## rhombohedral Li4BaP2 in R-3m, #166
PET-OMat-S (machine-learned potential) results
C44: 25.43 GPa
isotropic Poisson ratio (VRH): 0.183
longitudinal wave velocity of the polycrystalline aggregate: 5.369 km s⁻¹
polycrystalline shear wave velocity: 3.346 km s⁻¹
θ_D from elastic constants: 409.1 K

## CaTl2Bi2 in I4/mmm
HSE results
density of electronic states g(E) within roughly 0.2 eV on either side of the Fermi level: 0.453 states/eV per atom
ΔE relative to P63/mmc: -9.30 meV/atom

## V2MoZrN4 in P-6m2
GGA-PBEsol results
frequency of the lowest Γ-point optical mode (negative values denote imaginary frequencies): 133.3 cm^-1

## tetragonal PbNa2SiSe4 in I-42m, #121
LAK results
photon energy at which the absorption coefficient reaches 10 μm⁻¹: 1.971 eV
reflectance (589 nm): 35.73 %
589 nm refractive index: 3.320
k (589 nm): 1.414
193 nm refractive index: 1.613
k (193 nm): 1.079